DFT results

| Formula | Symmetry | Functional | ΔE_mix vs. R-3 LiNbO3 and R-3 LiTaO3 [meV/atom] |
|---|---|---|---|
| Li2TaNbO6 | R3 | DFT (PBE) | 0.814 |